DFT results

crystal, system, method, remark, electron-impact total ionization cross section (TICS) at 12 eV [Å²], electron-impact total ionization cross section (TICS) at 15 eV [Å²], electron-impact total ionization cross section (TICS) at 20 eV [Å²], electron-impact total ionization cross section (TICS) at 30 eV [Å²], electron-impact total ionization cross section (TICS) at 50 eV [Å²], electron-impact total ionization cross section (TICS) at 70 eV [Å²]
gaseous Zn(O2CH)2, name: bis(formato)zinc, binary-encounter-Bethe (BEB) theory on Hartree-Fock orbitals with an ωB97M-V threshold, not checked against measurements, 0.0585, 0.650, 2.25, 5.49, 8.96, 10.3
gaseous CrO2(OH), name: hydroxodioxochromium, binary-encounter-Bethe (BEB) theory on Hartree-Fock orbitals with an ωB97M-V threshold, not checked against measurements; its ionization threshold is unsure; Hartree-Fock's electronic state may differ from DFT's, 0.0359, 0.273, 1.30, 3.39, 5.56, 6.43
gaseous Li(OAc), name: (acetato)lithium, binary-encounter-Bethe (BEB) theory on Hartree-Fock orbitals with an ωB97M-V threshold, not checked against measurements, 0.192, 0.875, 2.55, 5.29, 7.80, 8.57
gaseous CrO2Br2, name: dibromodioxochromium, binary-encounter-Bethe (BEB) theory on Hartree-Fock orbitals with an ωB97M-V threshold, not checked against measurements; its ionization threshold is unsure; Hartree-Fock's electronic state may differ from DFT's, 0.141, 1.31, 4.01, 7.86, 11.1, 11.9
gaseous MoCl5(OH), name: pentachloro(hydroxo)molybdenum, binary-encounter-Bethe (BEB) theory on Hartree-Fock orbitals with an ωB97M-V threshold, not checked against measurements; Hartree-Fock's electronic state may differ from DFT's, 0.142, 1.88, 6.53, 13.1, 18.8, 20.0
gaseous AsO2H, name: hydridodioxoarsenic, binary-encounter-Bethe (BEB) theory on Hartree-Fock orbitals with an ωB97M-V threshold, not checked against measurements, 0.0120, 0.331, 1.48, 3.40, 5.22, 5.82
gaseous RuClBr, name: bromochlororuthenium, binary-encounter-Bethe (BEB) theory on Hartree-Fock orbitals with an ωB97M-V threshold, not checked against measurements; Hartree-Fock's electronic state may differ from DFT's, 0.398, 2.14, 5.02, 8.58, 11.2, 11.6
gaseous NiOBr, name: bromooxonickel, binary-encounter-Bethe (BEB) theory on Hartree-Fock orbitals with an ωB97M-V threshold, not checked against measurements; its ionization threshold is unsure; Hartree-Fock's electronic state may differ from DFT's, 0.376, 1.46, 3.26, 5.58, 7.48, 7.91
gaseous NiBr2, name: nickel dibromide, binary-encounter-Bethe (BEB) theory on Hartree-Fock orbitals with an ωB97M-V threshold, not checked against measurements; Hartree-Fock's electronic state may differ from DFT's, 0.278, 2.10, 4.76, 7.90, 10.2, 10.4
gaseous OCH3, name: methoxy radical, binary-encounter-Bethe (BEB) theory on Hartree-Fock orbitals with an ωB97M-V threshold, not checked against measurements, 0.0482, 0.240, 0.917, 2.27, 3.61, 4.04
gaseous Si(nBu)F3, name: butyltrifluorosilane, binary-encounter-Bethe (BEB) theory on Hartree-Fock orbitals with an ωB97M-V threshold, not checked against measurements, 0.0537, 0.680, 3.05, 7.95, 12.8, 14.3
gaseous InMeCl2, name: dichloro(methyl)indium, binary-encounter-Bethe (BEB) theory on Hartree-Fock orbitals with an ωB97M-V threshold, not checked against measurements, 0.139, 1.62, 4.68, 8.60, 12.0, 12.7
gaseous WF6(SMe2), name: (dimethyl sulfide)hexafluorotungsten, binary-encounter-Bethe (BEB) theory on Hartree-Fock orbitals with an ωB97M-V threshold, not checked against measurements; Hartree-Fock's electronic state may differ from DFT's, 0.190, 0.644, 2.56, 7.87, 13.6, 15.8
gaseous SeO2(OH), name: hydroxodioxoselenium, binary-encounter-Bethe (BEB) theory on Hartree-Fock orbitals with an ωB97M-V threshold, not checked against measurements; its ionization threshold is unsure, 0.0299, 0.312, 1.38, 3.59, 5.85, 6.69
gaseous Pd(O2CH)2, name: bis(formato)palladium, binary-encounter-Bethe (BEB) theory on Hartree-Fock orbitals with an ωB97M-V threshold, not checked against measurements; Hartree-Fock's electronic state may differ from DFT's, 0.251, 0.933, 3.01, 7.07, 11.2, 12.7
gaseous TiCl3(OH), name: trichloro(hydroxo)titanium, binary-encounter-Bethe (BEB) theory on Hartree-Fock orbitals with an ωB97M-V threshold, not checked against measurements; Hartree-Fock's electronic state may differ from DFT's, 0.0487, 1.03, 4.29, 8.70, 12.4, 13.3
gaseous TiCl2(OMe)2, name: dichlorodimethoxotitanium, binary-encounter-Bethe (BEB) theory on Hartree-Fock orbitals with an ωB97M-V threshold, not checked against measurements; Hartree-Fock's electronic state may differ from DFT's, 0.149, 1.58, 5.15, 10.7, 15.6, 16.9
gaseous SnCl2Br2, name: dibromodichlorotin, binary-encounter-Bethe (BEB) theory on Hartree-Fock orbitals with an ωB97M-V threshold, not checked against measurements, 0.108, 2.02, 6.39, 11.8, 15.8, 16.3
gaseous NHMe, name: methylaminyl radical, binary-encounter-Bethe (BEB) theory on Hartree-Fock orbitals with an ωB97M-V threshold, not checked against measurements; its ionization threshold is unsure, 0.0800, 0.414, 1.40, 3.03, 4.53, 4.93
gaseous OsO2F, name: fluorodioxoosmium, binary-encounter-Bethe (BEB) theory on Hartree-Fock orbitals with an ωB97M-V threshold, not checked against measurements; its ionization threshold is unsure; Hartree-Fock's electronic state may differ from DFT's, 0.0612, 0.338, 1.37, 3.70, 6.05, 6.95
gaseous ScCl3(AsH3), name: (arsine)trichloroscandium, binary-encounter-Bethe (BEB) theory on Hartree-Fock orbitals with an ωB97M-V threshold, not checked against measurements; Hartree-Fock's electronic state may differ from DFT's, 0.224, 2.34, 6.88, 12.4, 16.6, 17.2
gaseous LaFCl2, name: dichlorofluorolanthanum, binary-encounter-Bethe (BEB) theory on Hartree-Fock orbitals with an ωB97M-V threshold, not checked against measurements; Hartree-Fock's electronic state may differ from DFT's, 0.0890, 1.68, 4.46, 7.95, 11.1, 11.8
gaseous GaF2I, name: difluoroiodogallium, binary-encounter-Bethe (BEB) theory on Hartree-Fock orbitals with an ωB97M-V threshold, not checked against measurements, 0.307, 1.33, 3.07, 5.71, 7.94, 8.56
gaseous NO2, name: nitrogen dioxide, binary-encounter-Bethe (BEB) theory on Hartree-Fock orbitals with an ωB97M-V threshold, not checked against measurements, 0.0287, 0.225, 0.711, 1.85, 3.17, 3.73
gaseous Al(OH)3, name: trihydroxoaluminium, binary-encounter-Bethe (BEB) theory on Hartree-Fock orbitals with an ωB97M-V threshold, not checked against measurements, 0.0156, 0.506, 1.96, 4.44, 6.77, 7.56
gaseous GeH3Et, name: ethylgermane, binary-encounter-Bethe (BEB) theory on Hartree-Fock orbitals with an ωB97M-V threshold, not checked against measurements, 0.202, 1.32, 3.74, 7.19, 9.73, 10.1
gaseous PtCl4, name: platinum tetrachloride, binary-encounter-Bethe (BEB) theory on Hartree-Fock orbitals with an ωB97M-V threshold, not checked against measurements; Hartree-Fock's electronic state may differ from DFT's, 0.117, 1.69, 5.33, 10.7, 15.2, 16.2
gaseous As(O)H, name: hydridooxoarsenic, binary-encounter-Bethe (BEB) theory on Hartree-Fock orbitals with an ωB97M-V threshold, not checked against measurements, 0.257, 0.836, 2.02, 3.69, 5.03, 5.33
gaseous CF3CHF, "name: 1,2,2,2-tetrafluoroethyl radical", binary-encounter-Bethe (BEB) theory on Hartree-Fock orbitals with an ωB97M-V threshold, not checked against measurements, 0.0799, 0.214, 0.632, 2.55, 5.07, 6.23
gaseous SiO(OH), name: hydroxooxosilicon, binary-encounter-Bethe (BEB) theory on Hartree-Fock orbitals with an ωB97M-V threshold, not checked against measurements, 0.110, 0.575, 1.70, 3.53, 5.20, 5.71
gaseous NFBr2, name: dibromofluoroamine, binary-encounter-Bethe (BEB) theory on Hartree-Fock orbitals with an ωB97M-V threshold, not checked against measurements, 0.227, 1.41, 3.55, 6.58, 9.16, 9.76
gaseous AsOBr, name: bromooxoarsenic, binary-encounter-Bethe (BEB) theory on Hartree-Fock orbitals with an ωB97M-V threshold, not checked against measurements, 0.228, 1.31, 3.31, 5.93, 7.99, 8.36